Calculated properties

crystal; space group; system; method; result
La4NiPt3; Pmm2, #25; Ni_i^0, 32-atom host supercell; DFT (r2SCAN); largest shift of a host atom 0.307 Å
AgPdSc2(110); P4/mmm, #123; film thickness 14.1 Å; r²SCAN+D3(BJ)-ATM; surface energy 1.41 J/m²
Cd2HgS3; Cmc21; -; Stillinger-Weber (force field); bulk modulus 63 GPa
HfZr2S6; P-31m; -; rev-vdW-DF2; volume 22.2 Å³ per atom